Task: estimate the PET-OMAD-S (machine-learned potential) result for InAl4As4Sb in Imm2.
Answer: K_0 60 GPa

Q: What does MACE-MPA-0 (machine-learned potential) give for GaIn3P2Sb2 in Cm?
A: The K_0 is 50 GPa.

Q: What does DFT (PBEsol) give for ordered AlAs0.2Sb0.8 in I-4m2?
A: The K_0 is 57 GPa.

Task: estimate the DFT (PBEsol) result for silver zinc phosphate (AgZnPO4) in I-4.
Answer: K_0 57 GPa